Simulation summary

formula, space group, functional, remark, ΔEf [eV atom⁻¹]
S4SeTeW3, Imm2, PET-OMat-S (machine-learned potential), doubtful: it includes the strain energy of another functional's geometry, -0.61
AgGaTeSe, I212121, PET-MAD-S 1.6 (machine-learned potential), -, -0.42
NiV2S4 (nickel vanadium sulfide), C2/m, AM05, doubtful: it includes the strain energy of another functional's geometry, -0.87
Br5SbSr4, C2/m, DFT (PBEsol), -, -1.98
CaHgBr2 (calcium mercury bromide), R-3m, DFT-LDA, doubtful: it relaxed to a cell whose proportions differ from the given one's by over 8%, -1.65
Sr2Na4SeS3, Cm, PBEsol+D3(BJ), doubtful: it includes the strain energy of another functional's geometry, -1.69
intermetallic MgCdPt4Ga2, Cmmm, HSE06 hybrid DFT, doubtful: it includes the strain energy of another functional's geometry, -0.73
La2Cu3Si (lanthanum copper silicide), P63/mmc, r2SCAN meta-GGA, -, -0.33
Bi2Sb2S3Te3, Pm, r2SCAN+D3(BJ)+SOC, -, -0.22
Sc2VO5 (scandium vanadium oxide), I-4, DFT (PBEsol), -, -3.17
KNaNb2O6 (potassium sodium niobium oxide), P4/mmm, HSE06 hybrid DFT, -, -2.63
intermetallic ScCuGa2, Cmcm, r2SCAN meta-GGA, -, -0.53
Ti3NbAl6Pt6, Pmm2, r2SCAN+D3(BJ), -, -0.77
intermetallic Fe2NiPt4In, Fmmm, MACE-MPA-0 (machine-learned potential), -, -0.25
CsCaMnCl6 (cesium calcium manganese chloride), C2, N12, doubtful: it includes the strain energy of another functional's geometry, -1.60
intermetallic LaPd5Ag2, I4/mmm, r2SCAN+rVV10+SOC, doubtful: it includes the strain energy of another functional's geometry, -0.43